Calculated properties

formula	case	functional	remark	ionization energy [eV]
GaS	freestanding sheet, bilayer, 180° twist, S above a hollow site	HSE03	-	6.35
MoTe2	freestanding sheet, bilayer, 0° twist, Te at the hollow site	DFT-LDA	doubtful	5.00
MoSe2	freestanding sheet, bilayer, 180° twist, Se above a hollow site	PBE+D3(BJ)	-	5.07
InSe	freestanding sheet, bilayer, 180° twist, Se on top of In	PBE+D3(BJ)	-	5.66
Bi2S3	freestanding sheet, bilayer, 180° twist, S on top of Bi	DFT-LDA	-	6.34
CdI2	freestanding sheet, untwisted bilayer, I over a subsurface I site of the other layer	GGA-PBE	-	6.25
BiInSeTe2	sheet, two layers, parallel, Te over In	PBEsol+D3	doubtful	5.46
S2Sn	freestanding sheet, untwisted bilayer, S over a subsurface S site of the other layer	HSEsol	-	7.35
Se2SnZn	freestanding sheet, bilayer, parallel stacking, Se over Se	PBE+D3	doubtful	6.16
InS	freestanding sheet, 2L, parallel, top-layer S over bottom-layer In	PBE+D3(BJ)	-	6.09
InGaS2	sheet, two layers, turned 180°, S over Ga	PBE+D3	doubtful	5.73
GaSe	sheet, two layers, turned 180°, Se over Se	DFT-LDA	-	5.80